| Formula | Symmetry | System | Theory | Defect formation energy [eV] |
|---|---|---|---|---|
| CuCo2S4 (copper cobalt sulfide) | I4_1/amd | neutral Co-on-Cu antisite defect (Co_Cu), 28-atom supercell, elemental reference states | MACE-MPA-0 (machine-learned potential) | -0.1 |